First-principles data

At the r2SCAN level, In2GaN3 (P3m1) shows a density of 6.663 g/cm³, a mean distance to the nearest neighbour of 2.047 Å, a lattice constant a of 3.415 Å, a lattice constant c of 8.422 Å and a mean distance from the N site to its 4 nearest neighbours of 2.098 Å.